Computed values

Task: estimate the r2SCAN+rVV10 result for the reaction O-H* + MoCl5 → O-MoCl4* + HCl on amorphous SiO2 with 4.1 OH per nm² (1.45 nm² cell) (remark: one patch of a glass that a learned potential made; the slab has a lower form).
Answer: length of the new Mo-O bond in the product 1.93 Å